DFT results

[r²SCAN on r²SCAN+rVV10 geometries] clean Ir(111), reacted HCHO (split into CHO (on Ir) and H (on Ir)), 0.98 nm⁻² coverage (remark: other products may be lower): Φ_(surface+adsorbate) = 5.27 eV
[r²SCAN on r²SCAN+rVV10 geometries] TiN(111) covered by 2/3 ML O + 1/3 ML OH, both on the N sites that continue the bulk lattice, intact adsorbed O3, 1.08 nm⁻² coverage (remark: an idealized termination; at best metastable, as a reacted form is lower; a bond of the surface opens): Φ_(surface+adsorbate) = 4.54 eV
[r²SCAN on r²SCAN+rVV10 geometries] bare NiSi(010), in the setting Pnma, whose b is the shortest axis, intact adsorbed SiH3, coverage 0.89 per nm² (remark: the thin slab distorts; the surface is metastable, as it has a lower form; at best metastable, as a reacted form is lower): Φ_(surface+adsorbate) = 4.54 eV
[r²SCAN on r²SCAN+rVV10 geometries] Ru(0001)-p(2×2)-O (θ = 1/4, hcp sites), reacted O3 (split into O (on Ru) and O2 (on Ru)), 0.99 nm⁻² coverage (remark: other products may be lower): Φ_(surface+adsorbate) = 5.74 eV
[r²SCAN on r²SCAN+rVV10 geometries] bare Mo(110), adsorbed product of the step WF4* → WF3* + F* (earlier: WF6 dissociates at its bond to F, then the fragment gives F to the face), coverage 0.89 per nm² (remark: the product may have lower forms): Φ_(surface+adsorbate) = 5.48 eV
[r²SCAN on r²SCAN+rVV10 geometries] bare RuAl(110), intact adsorbed AlCl3, coverage 1.00 per nm² (remark: at best metastable, as a reacted form is lower): Φ_(surface+adsorbate) = 5.10 eV
[r²SCAN on r²SCAN+rVV10 geometries] clean Al(111), reacted SiH2Cl2 (split into ClH2Si (on Al) and Cl (on Al)), 0.91 nm⁻² coverage (remark: other products may be lower): Φ_(surface+adsorbate) = 4.59 eV
[r²SCAN on r²SCAN+rVV10 geometries] clean Cu(111), reacted SiCl2 (split into ClSi (on Cu) and Cl (on Cu)), 1.14 nm⁻² coverage (remark: other products may be lower): Φ_(surface+adsorbate) = 4.99 eV